Calculated properties

Within DFT (PBE), Y₃Fe₆NiB₂ [P6₃/mmc] is found to have an energy of formation of -0.25 eV per atom.

Co₂ZrTi₂ [I4/mmm] was studied in r2SCAN meta-GGA (remark: doubtful: it includes the strain energy of another functional's geometry), where its energy of formation equals 0.12 eV per atom.

Within r2SCAN+D3(BJ), Ga₄TeSe₃ [P3m1] (remark: doubtful: it includes the strain energy of another functional's geometry) is found to have an energy of formation of -0.59 eV per atom.

Zr₈C₃N₅ [C2/m] (C2/m configuration, 54% heteroatomic pairs) was studied in DFT (PBEsol), where its energy of formation equals -1.60 eV per atom.

Zr₅TiN₆ [P3̄m1] was studied in r2SCAN+SOC (remark: doubtful: it includes the strain energy of another functional's geometry), where its energy of formation equals -1.92 eV per atom.

NaLiNb₂O₆ [R3] was studied in DFT (PBE), where its energy of formation equals -2.57 eV per atom.

In experiments on MgCO3 (R-3c), the formation enthalpy is -2.2714 eV/atom (magnesite, 298.15 K). magnesite (magnesium carbonate) [R3̄c] was studied in DFT (PBEsol), where its energy of formation equals -2.12 eV per atom.

Within WC, zirconium monoarsenide [F4̄3m] is found to have an energy of formation of -0.41 eV per atom.